First-principles data

Within r2SCAN, zirconium-doped P6₃mc GaN with 1.39% substitution on the gallium sublattice (6.1×10²⁰ dopant atoms/cm³) (periodic array of neutral dopants, at the undoped r2SCAN lattice) (remark: the same calculation in HSE06 missed its lab check) is found to have a relative shift in the optical (conductivity) effective mass caused by the spin–orbit interaction (undoped host, rigid-band model, matched electron concentration) of 0.0 %.
cubic BN (F-43m) with Ge on 1.56% of the B sites (1.3×10²¹ cm⁻³) (periodic array of neutral dopants, at the undoped r2SCAN lattice) was studied in r2SCAN (remark: the same calculation in HSE06 missed its lab check), where its relative shift in the optical (conductivity) effective mass caused by the spin–orbit interaction (undoped host, rigid-band model, matched electron concentration) equals 0.0 %.
Within r2SCAN, MgZnO2 (Pmc21) with 6.25% of the Zn sites occupied by Sb (1.3×10²¹ cm⁻³) (ordered alloy, periodic array of neutral dopants, at the undoped r2SCAN lattice, site symmetry m) (remark: the same calculation in HSE06 missed its lab check; another form is close in energy, and other methods may prefer it) is found to have a relative shift in the optical (conductivity) effective mass caused by the spin–orbit interaction (undoped host, rigid-band model, matched electron concentration) of 0.0 %.
wurtzite CdS (P63mc) with Al on 6.25% of the Cd sites (1.2×10²¹ cm⁻³) (periodic array of neutral dopants, at the undoped r2SCAN+rVV10 lattice) was studied in r2SCAN (remark: the same calculation in HSE06 missed its lab check), where its relative shift in the optical (conductivity) effective mass caused by the spin–orbit interaction (undoped host, rigid-band model, matched electron concentration) equals 0.0 %.